Simulation summary

HSE06 run on N_O accompanied by added H near the interface of an a-SiO2 layer on a-InGaZnO4 (model #2), 6.4 Å into the amorphous InGaZnO4 from interface 1 (remark: one site in one model; includes a wider rearrangement of the stack; an unsure charge correction; its depth differs with its charge; not checked against measurements) finished: H binding energy relative to interstitial H 5.0 Å into a-InGaZnO4, positive if bound, EF at the VBM of a-InGaZnO4 = 0.01 eV, H binding energy relative to interstitial H 5.0 Å into a-InGaZnO4, positive if bound, EF at midgap of a-InGaZnO4 = 0.08 eV